Formula	System	Functional	Remark	Log10 of the uptake rate on W(110) over that on Si3N4 (150 °C)	Log10 of the uptake rate on W(110) over that on Si3N4 (250 °C)	Log10 of the uptake rate on W(110) over that on Si3N4 (350 °C)
bare W(110) versus amorphous Si3N4 with 4.3 NH2 and 4.3 NH per nm²	initial uptake of trichloro(cyclopentadienyl)hafnium after the inhibitor aniline (100 Pa; a layer with a one-molecule gap in each cell wherever it stays), precursor at 10 Pa	transition-state theory on optB88-vdW//r2SCAN+rVV10 (no better than guessing on published processes)	r2SCAN+rVV10 missed its lab check on sticking probabilities; first steps on ideal surfaces, not a film's selectivity; one patch of a glass that a learned potential made; the slab has a lower form; this approach missed its lab check on selectivity; uptake on W(110) may be too high	0.4	1.5	2.4